r2SCAN meta-GGA gives a Ga atom (bonded to 5 O at 1.86 to 2.17 Å) in amorphous InGaZnO4 (defect-free, quenched sample 8) (remark: such values missed their lab check; a learned potential made the glass) a quadrupole coupling C_Q of ⁷¹Ga of -21.9 MHz and a field-gradient asymmetry η of 0.30. harmonic transition-state theory on optB88-vdW//rev-vdW-DF2 predicts that MoCl2* → MoCl* + Cl* on the Si-terminated (10-11) surface of hexagonal MoSi2 (remark: the same calculation in rev-vdW-DF2 missed its lab check on barriers; the barrier may be too low, as DFT didn't follow the whole path; the barrier may be far too high, as the path may not begin at the reactant's lowest pose; the path may not begin at the reactant's pose) has a log10 of the backward rate constant in s⁻¹ (300 °C, per site at unit coverages) of 6.0. r2SCAN with HSE06 band edges gives the In_Hf defect in hafnon (hafnium orthosilicate) (remark: a further charge may be stable; this method missed its lab check) a highest stable charge of 0.00 e and a lowest stable charge of -1 e. transition-state theory on optB88-vdW//r2SCAN+rVV10 gives the reaction N-H* + MoO2Br2 → N-MoO2Br* + HBr at a full inhibitor layer of acetylacetone (enol) (bound by Hacac + NH2* → C5H7O2* + NH3; 3.4 per nm²), less one molecule per cell, on a-Si3N4 with an areal density of 4.3 per nm² for NH2 and 4.3 per nm² for NH (cell footprint 1.16 nm², gas pressure set to 10 Pa) (remark: not checked against measurements; from a constrained structure, not a true saddle; its edge-sharing tetrahedra may be unusually reactive; one patch of a glass that a learned potential made; the products lie above the transition state; the slab has a lower form; with estimated vibrations) a Arrhenius activation energy of the reaction from the adsorbed state (400 °C) of 1.18 eV, a log10 of the rate constant of the reaction from the adsorbed state in s⁻¹ (400 °C) of 4.4 and a log10 of the reaction probability per collision (400 °C) of -5.6.